Calculated properties

## CrNi5 (Cmmm)
MGGAC results
mean density of states in a window of roughly ±0.2 eV centred on E<sub>F</sub>: 0.851 states/eV per atom
spin polarization ratio near the Fermi energy: 4.52 %
largest single-site spin moment (m<sub>max</sub>): 2.486 μB